* CdSiAs2 (Pna21): HSE06 with spin-orbit coupling difference between the direct and fundamental band gaps (HSE06+SOC) 0.00 eV, HSE06 band gap reduction due to spin-orbit coupling 0.06 eV